DFT results

ordered GeSe0.25S0.75 in P-1, Nb at the Ge position, alloy with ordered site occupancy, 2i crystallographic site with 3 adjacent sulfur atoms, 2.44 Å away on average / r²SCAN+rVV10 / Bader charge on Nb for defect charge state q = +2 1.71 e / Bader charge on Nb for defect charge state q = +1 1.54 e / Bader charge on Nb for defect charge state q = 0 1.35 e / Bader charge on Nb for defect charge state q = -1 1.29 e / Bader charge on Nb for defect charge state q = -2 1.24 e
ferroelectric LiTaO3 in R3c, Nb on Ta's site / r2SCAN meta-GGA / Bader charge on Nb for defect charge state q = +3 2.82 e / Bader charge on Nb for defect charge state q = 0 2.90 e / Bader charge on Nb for defect charge state q = -1 2.67 e